First-principles data

crystal  symmetry  functional  L* (CIELAB colour)  CIE 1976 a* coordinate  colour coordinate b*  metric chroma C*ab
La2PtAl6Ge4  R-3m  DFT (r2SCAN)  74  5  2  5
orthorhombic Ba2Ge3  #44  DFT (r2SCAN)  66  2  -6  7